DFT results

O vacancy near the interface of Hf0.5Zr0.5O2/SiO2 on the (001) surface of Si, 1.1 Å into the amorphous Hf0.5Zr0.5O2 from interface 2, the first interface of SiO2 with Hf0.5Zr0.5O2, at a site bonded to 1 Hf + 2 Zr; HSE06 (remark: one site in one model; not converged with the cell's size; a lower structure may be missing; this method missed its lab check); E_t − E_v (+2/0), Si 0.94 eV; separation of the Si conduction-band bottom from the +2/0 charge-state transition level, E_CBM − ε 0.18 eV; E(+2/0) − E_V, with E_V of amorphous SiO2 4.41 eV; thermodynamic transition level (+2/0), energy below the conduction band minimum of amorphous SiO2 3.06 eV; E(+2/0) − E_V, with E_V of amorphous Hf0.5Zr0.5O2 4.06 eV; thermodynamic transition level (+2/0), energy below the conduction band minimum of amorphous Hf0.5Zr0.5O2 1.25 eV
interstitial O near the interface of HfO2/SiO2 on Si(110), 1.6 Å into the amorphous HfO2 from interface 3, the second interface of SiO2 with HfO2, bonded to 2 Hf + 1 O at charge 0, bonded to 3 Hf at charge -2; HSE06 (remark: one site in one model; one charge is only metastable; the defect moves or rebonds away from this site; this method missed its lab check); E_t − E_v (0/-2), Si -0.51 eV; separation of the Si conduction-band bottom from the 0/-2 charge-state transition level, E_CBM − ε 1.64 eV; E(0/-2) − E_V, with E_V of amorphous HfO2 2.12 eV; thermodynamic transition level (0/-2), energy below the conduction band minimum of amorphous HfO2 3.43 eV; E(0/-2) − E_V, with E_V of amorphous SiO2 2.73 eV; thermodynamic transition level (0/-2), energy below the conduction band minimum of amorphous SiO2 4.74 eV
H interstitial near the SiO2/Si(001) interface (model 2), 1.2 Å into the Si from interface 1, bonded to 2 Si at charge +1, bonded to 1 O at charge -1; TASK (remark: one site in one model; the same calculation in HSE06 missed its lab check); E_t − E_v (+1/0), Si 0.36 eV
regular Si-Si bond with added OH near the interface of Si4O5N2 on Si(001), 1.0 Å into the Si from interface 1; r2SCAN (remark: one site in one model; one charge is only metastable; a lower structure may be missing; its rebonding leaves an atom further out short of a bond; the defect moves or rebonds away from this site; the same calculation in HSE06 missed its lab check); E_t − E_v (+1/0), Si 1.31 eV
near-interfacial V_N (O added) in Si3N4/Si(001), 2.1 Å into the amorphous Si3N4 from interface 1; HISS (remark: one site in one model; includes a wider rearrangement of the stack; the defect moves or rebonds away from this site; the same calculation in HSE06 missed its lab check); E_t − E_v (+1/-1), Si 0.72 eV
interstitial H near the interface of ZrO2/SiO2 on Si(001), 1.4 Å into the amorphous SiO2 from interface 2, the first interface of SiO2 with ZrO2, bonded to 1 O at charge +1, bonded to 3 Zr at charge -1; HSE06 (remark: one site in one model; its depth differs with its charge; this method missed its lab check); E_t − E_v (+1/-1), Si 0.93 eV; separation of the Si conduction-band bottom from the +1/-1 charge-state transition level, E_CBM − ε 0.19 eV; E(+1/-1) − E_V, with E_V of amorphous SiO2 4.51 eV; thermodynamic transition level (+1/-1), energy below the conduction band minimum of amorphous SiO2 2.96 eV; E(+1/-1) − E_V, with E_V of amorphous ZrO2 4.03 eV; thermodynamic transition level (+1/-1), energy below the conduction band minimum of amorphous ZrO2 1.04 eV
3H-decorated Si vacancy near the Si2N2O/Si(001) interface, 3.5 Å into the Si from interface 1; r2SCAN (remark: one site in one model; one charge is only metastable; an unsure charge correction; the same calculation in HSE06 missed its lab check); E_t − E_v (+3/+2), Si -0.43 eV